| crystal | symmetry | case | theory | result | expt. |
|---|---|---|---|---|---|
| B2 RuTi | No. 221 | P = 4 GPa | GGA-PBEsol | unit-cell edge length a 3.027 Å; density 8.915 g/cm³; average nearest-neighbor distance ⟨dNN⟩ 2.622 Å; minimum first-shell coordination distance d_min of Ru 2.622 Å; largest Ru–ligand distance in the first coordination shell 2.622 Å; ΔV/V0 -1.646 % | RuTi (B2, Pm-3m) at ambient pressure: a = 3.067 Å |
| TaY₂AsO₈ | No. 8 | - | GGA-PBE | unit-cell edge length a 14.77 Å; cell length b 3.806 Å; lattice constant c 5.321 Å; density 6.247 g/cm³; average nearest-neighbor distance ⟨dNN⟩ 1.950 Å; β (conventional cell) 93.56 degrees | - |